Computed values

2×1-reconstructed clean Si(001) surface at −1.5% biaxial in-plane strain, reaction SiH2Cl2(g) → SiHCl2* + H* (dissociative adsorption) at the two atoms of one dimer (bare Si and bare Si), periodic surface cell, 2.29 nm²; HSE06-D3(BJ)//r2SCAN+rVV10 (remark: r2SCAN+rVV10 missed its lab check on barriers); E_a from the adsorbed state 0.27 eV; relative energy of the transition state (zero = separated reactants) -0.36 eV; energy barrier of the reverse step 2.13 eV; overall activation energy, largest rise from any state to a later one 0.27 eV
amorphous SiO2 with 4.1 OH per nm², reaction O-H* + SiHCl3 → O-SiHCl2* + HCl, 1.45 nm² cell; rev-vdW-DF2//r2SCAN+rVV10 (remark: r2SCAN+rVV10 missed its lab check on barriers; one patch of a glass that a learned potential made; the adsorbed and transition states count from slightly different forms of the surface; the reference surface relaxed to a lower form; the slab has a lower form); activation barrier relative to the adsorbed state 0.83 eV